First-principles data

[r2SCAN] CaPdIn₅ in P4/mmm: Vzz(Ca) = 0.28 ×10²¹ V/m², EFG asymmetry parameter η at the Ca site = 0.00, magnitude of e²qQ/h at the Ca site = 0.274 MHz, highest NQR transition frequency for Ca = 0.059 MHz, Vzz(Pd) = -0.35 ×10²¹ V/m², EFG asymmetry parameter η at the Pd site = 0.00
[r2SCAN] BaGa₂H₂ in P3̄m1: Vzz(Ba) = 4.74 ×10²¹ V/m², EFG asymmetry parameter η at the Ba site = 0.00, magnitude of e²qQ/h at the Ba site = 27.1 MHz, highest NQR transition frequency for Ba = 13.5 MHz, Vzz(Ga) = 2.69 ×10²¹ V/m², EFG asymmetry parameter η at the Ga site = 0.00
[r2SCAN] NiP₄ in C2/m: Vzz(Ni) = 3.71 ×10²¹ V/m², EFG asymmetry parameter η at the Ni site = 0.09, magnitude of e²qQ/h at the Ni site = 14.6 MHz, highest NQR transition frequency for Ni = 7.29 MHz
[r2SCAN+rVV10] Rb₂LiPS₄ in P1̄: Vzz(Li) = 0.074 ×10²¹ V/m², EFG asymmetry parameter η at the Li site = 0.53, magnitude of e²qQ/h at the Li site = 0.072 MHz, highest NQR transition frequency for Li = 0.037 MHz, Vzz(P) = 0.89 ×10²¹ V/m², EFG asymmetry parameter η at the P site = 0.92
[r2SCAN] Sc3Ir2In4 in P-6: Vzz(Sc) = 1.95 ×10²¹ V/m², EFG asymmetry parameter η at the Sc site = 0.54, magnitude of e²qQ/h at the Sc site = 10.3 MHz, highest NQR transition frequency for Sc = 2.15 MHz
[r2SCAN+rVV10] ZnMo₆Te₆ in C2: Vzz(Zn) = 2.30 ×10²¹ V/m², EFG asymmetry parameter η at the Zn site = 0.53, magnitude of e²qQ/h at the Zn site = 6.79 MHz, highest NQR transition frequency for Zn = 1.94 MHz
[r2SCAN+rVV10] Ba₂CdP₂ in Cmc2₁: Vzz(Cd) = -5.86 ×10²¹ V/m², EFG asymmetry parameter η at the Cd site = 0.84
[r2SCAN+rVV10] Ba₂In₃Bi₄ in Cmce: Vzz(Ba) = -2.52 ×10²¹ V/m², EFG asymmetry parameter η at the Ba site = 0.45, magnitude of e²qQ/h at the Ba site = 14.4 MHz, highest NQR transition frequency for Ba = 7.41 MHz